Computed values

Formula; Symmetry; Case; Theory; Result
trigonal Ti20Ta4C12N; P-3m1, #164; -; r²SCAN; net magnetization 0.00 Bohr magnetons per atom
hexagonal intermetallic HoMgNi(10-10) surface; P-62m, #189; spin polarisation off; GGA-PBEsol; surface energy 1.14 J m-2